{"formula": "tetragonal TaTi2Mo5", "sg": "#139", "xc": "rMS-RPBEl", "density of states within about 0.2 eV of the Fermi energy [states/eV per atom]": 0.941}
{"formula": "hexagonal WTiMo2S8", "sg": "#187", "xc": "GFN1-xTB (tight binding)", "remark": "doubtful: it relaxed to a cell whose proportions differ from the given one's by over 8%; without LO-TO splitting", "highest Γ-point phonon frequency [cm-1]": 439}